DFT results

| formula | space group | method | density [g/cm³] | energy above competing phases [meV/atom] | cohesive energy [eV/atom] | states at Fermi level [per eV per atom] | expt. |
|---|---|---|---|---|---|---|---|
| WGe2 | I4/mmm | DFT-r2SCAN | 12.10 | 127 | 5.12 | 0.19 | density 12.1 g/cm³ (MoSi2 type, X-ray density, Ge-rich limit of homogeneity range, X-ray powder diffraction) |